Computed values

Compound & Space group & Functional & Electron effective mass [m0] \\
\hline
Sn3SbO4F3 & R3 & vdW-DF2 & 2.14 \\